Simulation summary

1. Ca2YS3 [Immm, no. 71]: r2SCAN shear modulus 50.2 GPa, Young's modulus 123 GPa, Poisson ratio 0.22, crystal density 3.31 g/cm3, bulk modulus B 73.3 GPa, universal elastic anisotropy (A_U) 0.58
2. Ba2MgAl2As4 [C2/m, no. 12]: r2SCAN+rVV10 shear modulus 29.4 GPa, Young's modulus 74.0 GPa, Poisson ratio 0.26, crystal density 4.74 g/cm3, bulk modulus B 49.6 GPa, universal elastic anisotropy (A_U) 0.67
3. Sc3NiC4 [Immm, no. 71]: r2SCAN shear modulus 132 GPa, Young's modulus 320 GPa, Poisson ratio 0.21, crystal density 4.52 g/cm3, bulk modulus B 185 GPa, universal elastic anisotropy (A_U) 0.05
4. TiFeRh6 [P4/mmm, no. 123]: r2SCAN shear modulus 131 GPa, Young's modulus 335 GPa, Poisson ratio 0.28, crystal density 10.9 g/cm3, bulk modulus B 249 GPa, universal elastic anisotropy (A_U) 0.62
5. Sr2ZrTiO6 [Fm-3m, no. 225]: r2SCAN shear modulus 105 GPa, Young's modulus 262 GPa, Poisson ratio 0.25, crystal density 5.23 g/cm3, bulk modulus B 178 GPa, universal elastic anisotropy (A_U) 0.11
6. Ir2In3 [Immm, no. 71]: r2SCAN shear modulus 49.8 GPa, Young's modulus 134 GPa, Poisson ratio 0.34, crystal density 12.7 g/cm3, bulk modulus B 133 GPa, universal elastic anisotropy (A_U) 0.74
7. C16H28Cl6MnN4 [P-1, no. 2]: r2SCAN+rVV10 shear modulus 8.6 GPa, Young's modulus 22.8 GPa, Poisson ratio 0.32, crystal density 1.62 g/cm3, bulk modulus B 19.2 GPa, universal elastic anisotropy (A_U) 1.5
8. Ag3P11 [Cm, no. 8]: r2SCAN shear modulus 36.3 GPa, Young's modulus 90.5 GPa, Poisson ratio 0.24, crystal density 3.84 g/cm3, bulk modulus B 58.1 GPa, universal elastic anisotropy (A_U) 0.40; vs measured: density 3.88 g/cm³ (monoclinic, X-ray density, X-ray diffraction)
9. ordered Hf0.5Ti0.5P [P6_3mc, no. 186]: r2SCAN shear modulus 95.8 GPa, Young's modulus 236 GPa, Poisson ratio 0.23, crystal density 7.15 g/cm3, bulk modulus B 146 GPa, universal elastic anisotropy (A_U) 0.47
10. Ba2ZnSnS5 [Cmc2_1, no. 36]: r2SCAN+rVV10 shear modulus 22.8 GPa, Young's modulus 58.6 GPa, Poisson ratio 0.29, crystal density 4.53 g/cm3, bulk modulus B 45.2 GPa, universal elastic anisotropy (A_U) 0.85
11. NiPtIn4 [P4/mmm, no. 123]: r2SCAN shear modulus 36.2 GPa, Young's modulus 96.9 GPa, Poisson ratio 0.34, crystal density 9.52 g/cm3, bulk modulus B 99.4 GPa, universal elastic anisotropy (A_U) 0.01
12. IrPSeS3 [C2/m, no. 12]: r2SCAN+rVV10 shear modulus 20.8 GPa, Young's modulus 53.2 GPa, Poisson ratio 0.28, crystal density 5.30 g/cm3, bulk modulus B 28.0 GPa, universal elastic anisotropy (A_U) 12